Simulation summary

Calculations on Mg2Zn3O5 (Imm2) with BLYP yield a calculated band gap of 1.9 eV. In experiments on Zn0.6Mg0.4O (alloy, wurtzite, P63mc), the optical gap is 4.35 eV (film, 298 K, direct-gap plot, excitonic edge, barrier layer, optical transmittance).